Formula & Symmetry & System & Theory & Remark & Result \\
\hline
Sc2MnFeCGe2(010) & Cm, No. 8 & film thickness 5.5 Å & HSE06 & doubtful: it includes the strain energy of another functional's geometry & E_surf 1.71 J/m² \\
ε-molybdenum trioxide & - & substitutional Cd on the Mo site, 1-in-8 replacement & HSE06 & - & calculated energy gap between occupied and unoccupied states 1.926 eV; net spin magnetic moment per cell 4 μB; maximum atom-resolved spin moment 1.708 μB \\
SnPO3F (tin(II) monofluorophosphate) & P21/c, No. 14 & ultrathin sheet, 1L & r²SCAN & - & electron affinity χ 2.60 eV \\
orthorhombic germanium selenide & - & substitutional Re on the Ge site, 1-in-16 replacement & optB86b-vdW & - & net spin magnetic moment per cell 1 μB; maximum atom-resolved spin moment 0.839 μB \\